DFT results

1. Si: silicon with 2 B, 1 F and 1 H added, and 1 Si removed, in charge state −1, structure 9a4e2a: DFT (r2SCAN) energy relative to the starting structure -0.29 eV
2. Sn in the Cu matrix at −0.3 GPa and a temperature of 390 °C: PBEsol barriers and modes in the five-frequency model (remark: positive pressure is hydrostatic tension) solute diffusion coefficient as log₁₀ D (D in cm²/s) -15.70
3. Ge co-doped with In (10^18 cm⁻³) and Sb (10^19.8 cm⁻³) and grown at 900 °C: VASP (PBEsol) (remark: in holes, at the solubility limit) common logarithm of the doping limit per cubic centimetre 18.02
4. trigonal Mg<sub>2</sub>(CN<sub>2</sub>)Cl<sub>2</sub> (P-3m1, no. 164): DFT (r2SCAN) E<sub>form</sub> -1.32 eV/atom
5. Hf4Ga2C3 (R-3m): DFT (r2SCAN) energy above the convex hull of competing phases 21 meV/atom, electronic density of states at the Fermi level N(E<sub>F</sub>) 0.15 per eV per atom
6. monoclinic MgAlH<sub>5</sub> (C2/c, no. 15): hybrid DFT (HSE06) calculated electronic band gap 3.67 eV
7. hexagonal ordered Cs<sub>0.5</sub>K<sub>0.5</sub>S (P6<sub>3</sub>/mmc, no. 194): r²SCAN+rVV10 mean atomic volume 35.0 Å3/atom
8. trigonal BiCl<sub>3</sub> (P-3, no. 147): r²SCAN with spin-orbit coupling r²SCAN spin-splitting energy ΔE at the VBM 0.000 meV, α<sub>R</sub> (VBM, r2SCAN) 0.00 eV Å, CBM spin splitting (r2SCAN) 0.000 meV, Rashba coupling strength α<sub>R</sub> at the bottom of the conduction band in r2SCAN 0.00 eV Å, valley splitting Δ<sub>v</sub> of the valence band edge at the r²SCAN level 0.000 meV